DFT results

We ran HSE06 on tetragonal ordered Cd0.5Hg0.5Te (110) in I-42d (11.5 Å thick film) and found that its calculated band-gap energy is 1.48 eV.
When monoclinic Sc6Te5 in C2/m is calculated with HSEsol+SOC, the calculated band-gap energy is 0.00 eV.
We ran MS0 on the (110) surface of Au8Ag in I4/mmm (18.3 Å film) and found that its calculated band-gap energy is 0.00 eV.
We ran TASK on tetragonal AsHfP (100) in P4/nmm (14.3 Å thick film) and found that its calculated band-gap energy is 0.00 eV.
When tetragonal AgAl2NaSe4 in I-4 is calculated with r²SCAN, the calculated band-gap energy is 2.26 eV.
When hexagonal As2AuHf6 (10-10) in P-62m (12.8 Å thick film) is calculated with r²SCAN, the calculated band-gap energy is 0.00 eV.
We ran HSE06 on tetragonal BaGeIr (100) in P4/nmm (10.5 Å thick film) and found that its calculated band-gap energy is 0.00 eV.
When tetragonal Nb2Ru3Y (110) in P4/mmm (6.7 Å thick film) is calculated with HSE12, the calculated band-gap energy is 0.00 eV.
We ran HISS on Sc3Zn4Si2 in P-62m and found that its calculated band-gap energy is 0.00 eV.
We ran HSE06 on orthorhombic C2Ge3 (110) in Imm2 (11.4 Å thick film) and found that its calculated band-gap energy is 0.59 eV.
We ran HSE06 on tetragonal CdF6K2Na (100) in I4/m (9.0 Å thick film) and found that its calculated band-gap energy is 0.00 eV.
When trigonal CrRbSe2 (11-20) in P-3m1 (7.6 Å thick film) is calculated with HSEsol, the calculated band-gap energy is 1.03 eV.